Computed values

tetragonal Ca2MgGe2 (P4/mbm)
functional: a learned potential, on a structure that the potential relaxed and DFT didn't
MLIP-relaxed volume (no DFT relaxation): 23.97 Å^3/atom
MLIP formation energy (MLIP-relaxed structure, no DFT relaxation): -0.552 eV/atom
MLIP energy above competing phases (MLIP-relaxed structure, no DFT relaxation): 88 meV atom⁻¹

trigonal Ho5Mg3P5S2 (P3m1)
functional: a learned potential, on a structure that the potential relaxed and DFT didn't
MLIP-relaxed volume (no DFT relaxation): 21.27 Å^3/atom
MLIP formation energy (MLIP-relaxed structure, no DFT relaxation): -1.595 eV/atom
MLIP energy above competing phases (MLIP-relaxed structure, no DFT relaxation): 73 meV atom⁻¹